DFT results

1. amorphous form of InGaZnO4, O atom (neighbours Ga at 1.86 Å (which has 5 O), In at 2.09 Å (5 O), In at 2.12 Å (5 O); 3.39 Å from the defect) at an O vacancy holding one H (charge -1; as H on metal; the missing O was bonded to 3 In and 1 Zn; nearest metals Zn at 1.6 Å, In at 2.0 Å, In at 2.3 Å, In at 2.5 Å and Ga at 3.6 Å): HSE06 on r²SCAN geometries (remark: such values missed their lab check; a learned potential made the glass; metals trap two of the electrons, and in HSE06 such forms are almost never as stable as charge +1; the sign means little, as η is near 1) C_Q (e²qQ/h) of ¹⁷O 3.93 MHz, quadrupolar asymmetry 1